Pmmn Ag3Sn(001) on C2/m NbAs2(001), fit 2 by r2SCAN+rVV10 => shortest interfacial contact distance 2.68 Å, contact potential difference Φ(Ag3Sn) − Φ(NbAs2) 0.409 eV
rhombohedral manganese titanate (0001)/rhombohedral magnesium titanate (0001) heterojunction by r2SCAN+rVV10 with HSE06 band edges => valence band offset (MnTiO3 relative to MgTiO3) 1.78 eV, conduction band offset (MnTiO3 relative to MgTiO3) -0.129 eV
GaAs0.875P0.125/Ge0.9375Sn0.0625 interface on a (110) Ge substrate by HSE06+SOC (remark: this method failed a lab check: barrier for electrons) => conduction band offset (Ge0.9375Sn0.0625 relative to GaAs0.875P0.125) -0.143 eV
cubic beryllium sulfide (110) covered by tetragonal TiGa3 (112) by r2SCAN+rVV10 (remark: this method failed a lab check: work of separation) => interface separation energy 0.793 J m⁻²
cubic cadmium sulfide (110)/rhombohedral copper aluminum oxide (01-12) heterojunction by r2SCAN+rVV10 with HSE06 band edges => valence band offset (CdS relative to CuAlO2) -0.417 eV, conduction band offset (CdS relative to CuAlO2) -1.80 eV
Fm-3m PbTe(110) on I-42d CuGaS2(110) by r2SCAN+rVV10 with HSE06 band edges => valence band offset (PbTe relative to CuGaS2) 0.530 eV, conduction band offset (PbTe relative to CuGaS2) -1.27 eV
hexagonal beryllium oxide (0001)B covered by L12 HfIr3 (111), fit 2 by r2SCAN+rVV10 => shortest interfacial contact distance 2.24 Å, interface dipole 2.06 eV
Zn0.875Cd0.125Te/Al0.8125Ga0.1875Sb interface on a (110) Al0.125Ga0.875Sb substrate by HSE06+SOC => valence band offset (Zn0.875Cd0.125Te relative to Al0.8125Ga0.1875Sb) -0.497 eV, calculated E_g(Zn0.875Cd0.125Te) 1.84 eV, calculated E_g(Al0.8125Ga0.1875Sb) 1.37 eV
rhombohedral GST124 (0001)/orthorhombic tantalum(V) nitride (001) heterojunction by r2SCAN+rVV10 with HSE06 band edges => valence band offset (GeSb2Te4 relative to Ta3N5) 0.400 eV, conduction band offset (GeSb2Te4 relative to Ta3N5) -1.61 eV
rhombohedral Pt2Te3 (0001) covered by cubic vanadium dihydride (111) by r2SCAN+rVV10 => interface separation energy 0.650 J m⁻², shortest interfacial contact distance 2.37 Å, contact potential difference Φ(VH2) − Φ(Pt2Te3) -0.127 eV
β-Ga2O3/β-Al0.25In0.25Ga1.5O3 on β-Al0.5Ga1.5O3(010) by a dielectric-dependent hybrid+SOC (remark: this method failed a lab check: barrier for holes) => valence band offset (β-Ga2O3 relative to β-Al0.25In0.25Ga1.5O3) -0.0716 eV
hexagonal aluminum nitride (11-20) covered by hexagonal tungsten disulfide (0001), fit 3 by r2SCAN+rVV10 => interface separation energy 0.372 J m⁻², shortest interfacial contact distance 2.94 Å, interface dipole -0.288 eV
hexagonal gallium(II) sulfide (0001)/trigonal InSiTe3 (0001) heterojunction by r2SCAN+rVV10 with HSE06 band edges => valence band offset (GaS relative to InSiTe3) -0.611 eV, conduction band offset (GaS relative to InSiTe3) 0.794 eV
cubic rubidium bromide (100)/trigonal CaIr2P2 (10-10) heterojunction by r2SCAN+rVV10 with HSE06 band edges => valence band offset (RbBr relative to CaIr2P2) -3.83 eV, conduction band offset (RbBr relative to CaIr2P2) 0.863 eV
ruthenium (0001) on top of tetragonal zirconia-structured zirconia (101) by r2SCAN+rVV10 => interface distance d_int 1.60 Å
Sr on GaAs(110) by r²SCAN => specific interfacial energy -2.38 J m⁻²